Computed values

HSE06//r²SCAN+rVV10 run on clean adatom/rest-atom reconstructed Si(111)-(2×2) after uptake of 2.0 HCl/nm², reaction HCl(g) → HCl(surface, split or whole), 1.53 nm² cell (remark: r2SCAN+rVV10 missed its lab check on metals; a rebuilt layer, which a real surface needn't reach) finished: mean differential reaction energy over the range from zero to this coverage = -2.92 eV, incremental reaction energy, averaged from 0.7 per nm² up to this coverage = -2.90 eV